With r2SCAN, harmonic, we obtain for LiTa₃B₈ (P6/mmm, hexagonal) (element: Li) a r2SCAN rms vibrational amplitude of Li per Cartesian direction at 298 K of 0.118 Å.